Simulation summary

We ran r2SCAN+rVV10 on trigonal SrPb2Cl6 (space group #143) and found that its ρ is 5.20 g/cm³ and its energy of cohesion is 3.72 eV per atom.